{"compound": "BaAu2ZnSn", "space_group": "I-4m2", "method": "r2SCAN", "unscreened plasma energy of the conduction electrons [eV]": 4.45, "lowest of the three principal unscreened plasma energies [eV]": 3.64, "lowest plasmon frequency [eV]": 10.93, "Q_LSP (−ε′/ε″) at 633 nm": 0.53, "solar absorptance α_s (opaque) [%]": 37, "luminous transmittance of a 10 nm thick film [%]": 25}
{"compound": "La1 Sc2 Zr1", "space_group": "#160", "method": "r2SCAN", "unscreened plasma energy of the conduction electrons [eV]": 3.14, "lowest of the three principal unscreened plasma energies [eV]": 2.09, "lowest plasmon frequency [eV]": 12.62, "Q_LSP (−ε′/ε″) at 633 nm": 0.28, "solar absorptance α_s (opaque) [%]": 35, "luminous transmittance of a 10 nm thick film [%]": 21}
{"compound": "Ba2CuAl4Si3", "space_group": "P-4m2", "method": "r2SCAN", "unscreened plasma energy of the conduction electrons [eV]": 3.39, "lowest of the three principal unscreened plasma energies [eV]": 1.36, "lowest plasmon frequency [eV]": 12.64, "solar absorptance α_s (opaque) [%]": 42, "luminous transmittance of a 10 nm thick film [%]": 23, "width of the photon-energy range with hyperbolic dispersion [eV]": 0.00}
{"compound": "Ni4 Sn1 U1", "space_group": "#216", "method": "r2SCAN", "unscreened plasma energy of the conduction electrons [eV]": 1.74, "lowest plasmon frequency [eV]": 15.43, "solar absorptance α_s (opaque) [%]": 44, "luminous transmittance of a 10 nm thick film [%]": 17, "interband ε_2 averaged over 800–2500 nm": 40}
{"compound": "Y2RhPd", "space_group": "P4/mmm", "method": "r2SCAN", "unscreened plasma energy of the conduction electrons [eV]": 5.58, "lowest of the three principal unscreened plasma energies [eV]": 5.44, "lowest plasmon frequency [eV]": 11.23, "Q_LSP (−ε′/ε″) at 633 nm": 0.57, "solar absorptance α_s (opaque) [%]": 40, "luminous transmittance of a 10 nm thick film [%]": 45}
{"compound": "V2CSe", "space_group": "P63/mmc", "method": "r2SCAN", "unscreened plasma energy of the conduction electrons [eV]": 3.11, "lowest of the three principal unscreened plasma energies [eV]": 2.14, "lowest plasmon frequency [eV]": 22.99, "Q_LSP (−ε′/ε″) at 633 nm": 0.08, "solar absorptance α_s (opaque) [%]": 44, "luminous transmittance of a 10 nm thick film [%]": 35}
{"compound": "Cu2 La1 Zr1", "space_group": "#123", "method": "r2SCAN", "unscreened plasma energy of the conduction electrons [eV]": 4.90, "lowest of the three principal unscreened plasma energies [eV]": 4.48, "lowest plasmon frequency [eV]": 12.53, "Q_LSP (−ε′/ε″) at 633 nm": 0.15, "solar absorptance α_s (opaque) [%]": 41, "luminous transmittance of a 10 nm thick film [%]": 32}
{"compound": "WN", "space_group": "Cm", "method": "r2SCAN", "unscreened plasma energy of the conduction electrons [eV]": 2.35, "lowest of the three principal unscreened plasma energies [eV]": 1.72, "lowest plasmon frequency [eV]": 17.79, "solar absorptance α_s (opaque) [%]": 56, "luminous transmittance of a 10 nm thick film [%]": 28, "width of the photon-energy range with hyperbolic dispersion [eV]": 0.00}